Simulation summary

Q: What does r²SCAN give for the recoil ejection of SiO from the surface of Si0.5Ge0.5(100)-(2×1):H, one H per dimer atom, with an added O areal density of 13.1 nm⁻² (kick along the outward normal to the group SiO as a whole with ligands that it shared with its neighbours, which has 3 Si-O and 1 O-Si bonds to the surface and whose Si lies 4.83 Å below the highest atom, 1.22 nm² cell at 0 K) (remark: Bader's method divides the host's own bonds unreliably)?
A: The Bader charge of the kicked Si (before the kick) is 3.22 e and the mean Bader charge of the Si bonded to it (before the kick) is 3.22 e.